Zr7N8 (space group No. 2) | r²SCAN | colour CIELAB (L*) 68 | colour CIELAB (a*) 22 | colour CIELAB (b*) 38 | colour CIELAB (C*) 44